First-principles data

[r²SCAN+rVV10] SiO2(101) (α-cristobalite, 4.9 single silanols/nm²), band of the symmetric Mo-Cl stretch of Cl bonded to Mo (one mode per cell) at the reacting site before the step O-MoCl4* + AlEt3 → O-MoEtCl3* + AlEt2Cl (earlier: MoCl5 binds at O-H and loses Cl as HCl), A_cell = 1.6 nm²: mean length of the stretching bonds = 2.255 Å, Cartesian force constant between the bond's two atoms (along the bond) = 13.9 eV/Å²